Simulation summary

1. Fe2 Ge1 Si2 Sm3 (Cmcm): PBE cell volume per atom 19.8 A^3/atom